* N vacancy near the interface of SiO2 on polar GaN surfaces, 1.3 Å into GaN from interface 1, Ga-polarity (0001) face of GaN touching SiO2, 4 bonds to Ga: r²SCAN (remark: one site in one model; a metastable level in HSE06; the defect moves or rebonds away from this site; includes a wider rearrangement of the stack; not converged with the cell's size; the same calculation in HSE06 missed its lab check) energy of the +3/+2 transition level relative to the valence-band edge of GaN 1.46 eV, energy of the +2/+1 transition level relative to the valence-band edge of GaN 0.99 eV
* near-interfacial nitrogen vacancy in the Al2O3/GaN(0001) system, 6.2 Å into the GaN from interface 2 (N-face (000-1) GaN against Al2O3), site bonded to 4 Ga: r²SCAN (remark: one site in one model; the same calculation in HSE06 missed its lab check) energy of the +1/0 transition level relative to the valence-band edge of GaN 2.34 eV